Simulation summary

With PET-OMat-S (machine-learned potential), we obtain for Pd3Te [Fm-3m] a ΔE_f of -0.24 eV per atom.
With LDA, we obtain for SnSi₂C₃ [P3m1] (remark: doubtful: it includes the strain energy of another functional's geometry) a ΔE_f of 0.65 eV per atom.
With r2SCAN+rVV10, we obtain for Ta₃CP₂ [Amm2] (remark: doubtful: it includes the strain energy of another functional's geometry) a ΔE_f of -0.31 eV per atom.
With rev-vdW-DF2, we obtain for Pb₂Ge₂SSeTe₂ [Pm] a ΔE_f of -0.27 eV per atom.
Calculations on NbV2Si6 [C2/m] with PET-MAD-S 1.6 (machine-learned potential) yield a ΔE_f of -0.39 eV per atom.
With PET-OMat-S (machine-learned potential), we obtain for VMoSe₃S [P3m1] (remark: doubtful: it includes the strain energy of another functional's geometry) a ΔE_f of -0.71 eV per atom.
Calculations on MoWS₄ [P6̄m2] with PBE+D3(BJ) yield a ΔE_f of -0.98 eV per atom.
Calculations on zirconium tetrafluoride [P2/c] with r2SCAN+D3(BJ) yield a ΔE_f of -4.00 eV per atom. Experiment gives ZrF4 (monoclinic, C2/c) a formation enthalpy of -1911.3 kJ/mol (298 K).
With WC, we obtain for ScSbO3 [R-3] (remark: doubtful: it includes the strain energy of another functional's geometry) a ΔE_f of -2.33 eV per atom.
Calculations on Sc₃Al₂N₅ [Immm] with PBEsol yield a ΔE_f of -1.73 eV per atom.
With r²SCAN, we obtain for Ni3CuBi2 [P-6m2] a ΔE_f of 0.38 eV per atom.
Calculations on InGaAl2NAs3 [Amm2] with PW91 (remark: doubtful: it includes the strain energy of another functional's geometry) yield a ΔE_f of -0.22 eV per atom.
Calculations on Sn₄PbS₃Te₂ [R3m] with PBE yield a ΔE_f of -0.38 eV per atom.
With PBE+U, we obtain for Na2ScNiF7 [Imma] a ΔE_f of -3.31 eV per atom.
Calculations on InGa₃N₃As [P3m1] with PBE+D3(BJ) (remark: doubtful: it includes the strain energy of another functional's geometry) yield a ΔE_f of -0.13 eV per atom.
Calculations on TiPtSi2 [Pmn21] with MACE-MPA-0 (machine-learned potential) yield a ΔE_f of -0.57 eV per atom.